Y₄Sb₃Bi in No. 221, Te_Bi, sublattice concentration 1/4 by LDA (remark: doubtful: it includes the strain energy of another functional's geometry) => substitution energy -1.3 eV
ScTaRuIr in No. 216, Zr_Ta, sublattice concentration 1/8 by HSE06 => substitution energy -1.1 eV
Nb3B2 in P4/mbm, Mo substituting for Nb (6-fold site), 1 in 18 by HSE06 => substitution energy 0.4 eV
α-V₂O₅, Sc_V, sublattice concentration 1/8 by N12 (remark: doubtful: it includes the strain energy of another functional's geometry) => substitution energy 2.1 eV
SrHgO₂ in No. 166, Ag_Hg, sublattice concentration 1/7 by HSE06 (remark: doubtful: it includes the strain energy of another functional's geometry) => substitution energy 1.8 eV
PdAl in No. 198, Ni_Pd, sublattice concentration 1/16 by PET-OMat-S (machine-learned potential) => substitution energy 0.7 eV
C14 NbCo₂ in No. 194, Fe_Co (site 1 of 2), sublattice concentration 1/24 by r2SCAN => substitution energy 0.1 eV
B₈N₃P₄As in No. 25, Ge_B (site 1 of 6), sublattice concentration 1/32 by PET-OMat-S (machine-learned potential) => substitution energy 2.4 eV
Zr₅Te₄ in No. 87, B_Te, sublattice concentration 1/12 by r2SCAN+SOC (remark: doubtful: it includes the strain energy of another functional's geometry) => substitution energy 2.8 eV
TiPd2 in I4/mmm, Pb substituting for Pd, 1 in 18 by optB88-vdW (remark: doubtful: it includes the strain energy of another functional's geometry) => substitution energy 1.0 eV
Sr₂AgGa₃ in No. 69, Si_Ga (site 1 of 2), sublattice concentration 1/18 by PBEsol => substitution energy -0.1 eV
MnPd₉Au₂ in No. 123, Ni_Au, sublattice concentration 1/8 by r2SCAN => substitution energy 0.4 eV
fluorite-type CoSi₂, Sn_Co, sublattice concentration 1/8 by PBEsol => substitution energy 4.1 eV
Ta3Sn in Pm-3n, Sb substituting for Ta, 1 in 24 by HSE06 => substitution energy 0.7 eV
Ba₂BiNbO₆ in No. 12, Zn_Bi, sublattice concentration 1/4 by mBEEF (remark: doubtful: it includes the strain energy of another functional's geometry) => substitution energy 0.1 eV
Ba₂ZrCrO₆ in No. 225, Nb_Cr, sublattice concentration 1/4 by r2SCAN+rVV10 => substitution energy -4.4 eV
TiHfCN in No. 25, Bi_Ti (next to 2 C and 4 N), sublattice concentration 1/8 by MACE-MPA-0 (machine-learned potential) => substitution energy 7.0 eV
Ti₅Ru₆Zn in No. 12, Nb_Ti (site 2 of 3), sublattice concentration 1/10 by r2SCAN => substitution energy 0.5 eV
La₆Rh₂CoAu in No. 146, Pd_Rh (next to 1 Au and 6 La), sublattice concentration 1/8 by PBEsol => substitution energy 0.0 eV
AgTl3Te2 in P21/c, Hg substituting for Tl (12-fold site), 1 in 12 by r2SCAN => substitution energy 1.0 eV
AlB2-type YB₂, Re_Y, sublattice concentration 1/18 by HSE06 (remark: doubtful) => substitution energy 0.8 eV
Ti5Pt3 in P-4m2, Au substituting for Pt (12-fold site), 1 in 12 by HSE06 => substitution energy 1.5 eV
zinc-blende ZnS in F-43m, Sc substituting for Zn, 1 in 27 by r2SCAN+D3(BJ)-ATM (remark: doubtful) => substitution energy -0.5 eV
MoNi5 in F-43m, Pb substituting for Mo, 1 in 4 by PBEsol => substitution energy 1.1 eV